Simulation summary

compound	symmetry	case	method	result	measured
Hf2O6PbSr	Amm2	-	SevenNet-l3i5 (machine-learned potential)	lowest optical phonon at the zone centre (negative if imaginary) -36.99 cm⁻¹	-
NbO6Rb2Ta	P4/mmm	-	DFT (PBE)	lowest optical phonon at the zone centre (negative if imaginary) -277.4 cm⁻¹	-
NbReS4	-	2D sheet	DFT (PBE)	electron affinity 4.51 eV	-
Al2NP	R3m	ε_biax = +0.75% in the (0001) plane	DFT (PBE)	energy relative to the unstrained cell 1.196 meV/atom; mean in-plane stress, positive in tension 1.692 GPa	-
HgCuMgO3	Pmm2	at 12 GPa	r2SCAN meta-GGA	volume 10.5 Å³ per atom	-
aluminum nitride (AlN)	-	-1.5% uniaxial strain parallel to [11-20]	GW (G0W0 from PBE)	calculated smallest direct gap 5.898 eV	unstrained AlN (wurtzite, P63mc): band gap = 6.1 eV (0 K)
AsCNb2 MAX phase	-	ε_biax = +1.5% in the (0001) plane	r2SCAN meta-GGA	volume 14.6 Å³ per atom	-
WMoS2Te2	Pm	-	DFT-LDA	density of states within about 0.4 eV of the Fermi level 0.325 states/eV per atom	-
CdI2-type hafnium diselenide	-	-	rev-vdW-DF2	volume 25.3 Å³ per atom	-
ScSn3As4	Pm-3m	-	DFT-LDA	density of states within about 0.2 eV of the Fermi level 0.257 states/eV per atom; shear modulus (Hill average) 44.13 GPa; Young's modulus (Hill average) 112.1 GPa; elastic constant C11 192.8 GPa; elastic constant C12 25.61 GPa; elastic constant C44 27.93 GPa	-
MnCoAlSi	F-43m	+1.5% uniaxial strain along [111], other dimensions held	PET-OMat-S (machine-learned potential)	energy relative to the unstrained cell 2.490 meV/atom; uniaxial stress, positive in tension 4.588 GPa	-
TaSe2	-	sheet, -1% biaxial strain in its plane	DFT (PBEsol)	mean distance to the nearest neighbour 2.579 Å; height between the outermost atoms 3.364 Å; shortest distance from Se to its first shell of neighbours 2.579 Å; longest distance from Se to its first shell of neighbours 2.579 Å	-